Computed values

GaAlIn2NSb3 (space group Pmm2) by HSE06 (remark: doubtful: the cell and its end members may not have kept one structure) => ΔH_mix relative to In2Al2NSb3 (Pmm2) and In2Ga2NSb3 (Pmm2) 35.46 meV atom⁻¹